At the r2SCAN+rVV10 level, the (100) surface plane of SbSmTe [P4/nmm, no. 129] (half a plane of SbSmTe termination above SbSmTe) shows a vacuum work function of 4.26 eV.

According to r²SCAN, the (101) surface plane of Al4Ca [I4/mmm, no. 139] (half a plane of Ca termination above Al) has a vacuum work function of 3.25 eV.

According to r²SCAN, the (101) surface plane of Cu9Sn4Sr [I4/mcm, no. 140] (Sr termination above Cu) has a vacuum work function of 3.39 eV.

At the r²SCAN level, the (110) surface plane of C3Cu2S3 [P-1, no. 2] (Cu termination above S) shows a vacuum work function of 5.07 eV.

According to r²SCAN, the (101) surface plane of MnSiZr [Pnma, no. 62] (ZrSi termination above Zr) has a vacuum work function of 3.57 eV.

According to r²SCAN, the (100) surface plane of MgCu2-type HfMo2 (Hf termination above 2 Mo) has a vacuum work function of 3.63 eV.

According to r²SCAN, the (10-11) surface plane of BaPt3 [R-3m, no. 166] (Pt termination above Pt and Ba) has a vacuum work function of 4.30 eV.

According to r²SCAN, the (10-11) surface plane of Fe3VZr2 [R-3m, no. 166] (Zr termination above Fe) has a vacuum work function of 3.61 eV.

According to r²SCAN, the (010) surface plane of Al12Fe7 [P-1, no. 2] (Al termination above Fe) has a vacuum work function of 4.40 eV.

According to r²SCAN, the (001) surface plane of NiPTi [Pnma, no. 62] (Ni termination above P) has a vacuum work function of 4.47 eV.

According to r²SCAN, the (101) surface plane of Al8Cu4Eu [I4/mmm, no. 139] (half a plane of Al termination above Al and Cu2Al2) has a vacuum work function of 4.33 eV.

At the r²SCAN level, the (01-12) surface plane of BMg2 [R3m, no. 160] (B termination above Mg) shows a vacuum work function of 3.85 eV.

According to r²SCAN, the (110) surface plane of AlH4Th2 [I4/mcm, no. 140] (half a plane of H termination above Th) has a vacuum work function of 2.90 eV.

According to r²SCAN, the (0001) surface of Nb3VSe6 [P6322] (ending in half a plane of V over 3 Se) has a vacuum work function of 3.79 eV.

According to r2SCAN+rVV10, the (101) surface plane of AsSc4Te4 [C2/m, no. 12] (ScTe2 (out of AsSc4Te4) termination above Sc3AsTe2 (out of AsSc4Te4) and AsSc4Te4) has a vacuum work function of 4.54 eV.

At the r²SCAN level, the (131) surface plane of C6NbTa5 [C2/m, no. 12] (C6NbTa5 termination above C6NbTa5) shows a vacuum work function of 3.57 eV.

According to r²SCAN, the (001) surface plane of AsGe2Hg2P3 [C2, no. 5] (As termination above Hg) has a vacuum work function of 4.42 eV.

According to r²SCAN, the (110) surface plane of ditantalum boride (Ta2B) [I4/mcm, no. 140] (2 Ta termination above Ta) has a vacuum work function of 4.37 eV.

According to r²SCAN, the (101) surface plane of BC2Sc2 [I4/mmm, no. 139] (Sc termination above C) has a vacuum work function of 2.66 eV.

At the r²SCAN level, the (0001) surface plane of MgZn2-type TbTc2 (Tb termination above 3 Tc) shows a vacuum work function of 2.23 eV.

According to r²SCAN, the (101) surface of PdPt2F9 [C2] (ending in PtF2 over F) has a vacuum work function of 7.37 eV.

According to r²SCAN, the (101) surface plane of Sr-122 (SrFe2As2) [I4/mmm, no. 139] (As termination above Fe) has a vacuum work function of 4.59 eV.

According to r²SCAN, the (130) surface of Ca2YAu3 [Cmmm] (ending in Au over Ca2Y) has a vacuum work function of 3.64 eV.

At the r2SCAN+rVV10 level, the (001) surface plane of RhTe2Y6 [Pnma, no. 62] (Te termination above Y and Y) shows a vacuum work function of 3.26 eV.

According to r²SCAN, the (210) surface of Mg2TiIr5B2 [P4/mbm] (ending in Mg over Ir2B2) has a vacuum work function of 4.23 eV.

According to r²SCAN, the (001) surface of BaInGa [C2/m] (ending in Ba over In) has a vacuum work function of 2.48 eV.

According to r²SCAN, the (111) surface plane of Co7NiSi16 [Fm-3m, no. 225] (4 Si termination above 4 Co) has a vacuum work function of 5.19 eV.

According to r²SCAN, the (0001) surface plane of OTi6 [P-31c, no. 163] (half a plane of O termination above 3 Ti) has a vacuum work function of 4.29 eV.

At the r²SCAN level, the (001) surface plane of Ag2Si2Tb [I4/mmm, no. 139] (half a plane of Ag termination above Si) shows a vacuum work function of 3.59 eV.

At the r²SCAN level, the (021) surface plane of DyGa2Ni [Cmcm, no. 63] (Dy termination above Ga) shows a vacuum work function of 3.62 eV.

According to r²SCAN, the (100) surface of Y2Ru2Si2C [C2/m] (ending in half a plane of C over Y) has a vacuum work function of 2.93 eV.

According to r²SCAN, the (111) surface plane of C15 Ir2Tm (half a plane of Tm termination above Ir) has a vacuum work function of 3.86 eV.